Computed values

Compound, Symmetry, Method, Remark, Energy relative to the composition-weighted average of CaLaIr4P4 and CaLaIr4As4 in their P4/mmm forms [meV per atom]
orthorhombic Ca2La2Ir8As5P3, Imm2, OFR2, doubtful: it includes the strain energy of another functional's geometry, -11.48